First-principles data

hydrogen-passivated silicon (110) surface outside the reaction site, reaction Ge2H6(g) → GeH3* + GeH3* (dissociative adsorption) at two bonded surface atoms (bare Si and bare Si), 1.25 nm² slab cell by transition-state theory on HSE06-D3(BJ)//r²SCAN+rVV10 (remark: r2SCAN+rVV10 missed its lab check on barriers) → log10 of the rate constant of crossing the barrier in s⁻¹ (from the adsorbed state, 800 °C) 10.8, log10 of the rate constant of crossing the barrier in s⁻¹ (from the adsorbed state, 1000 °C) 11.1